Simulation summary

Ti2Pt12ZnGa (I4/mmm) by AM05 (remark: doubtful: it includes the strain energy of another functional's geometry) → energy of mixing ΔE_mix (reference states: TiPt6Ga and TiPt6Zn, both in space group P4/mmm) -1.846 meV per atom